Formula & Space group & Theory & Result \\
\hline
Ga$_{4}$Al$_{2}$As$_{5}$Sb & Pm & PET-MAD-S 1.6 (machine-learned potential) & shear modulus (Hill average) 37.34 GPa; Young's modulus (Hill average) 93.13 GPa \\
Pb$_{3}$C$_{2}$Ge & I$\bar{4}$m2 & PET-OMat-S (machine-learned potential) & shear modulus (Hill average) 26.42 GPa; Young's modulus (Hill average) 68.75 GPa; elastic constant C11 92.22 GPa; elastic constant C12 36.61 GPa; elastic constant C13 45.92 GPa; elastic constant C33 78.02 GPa \\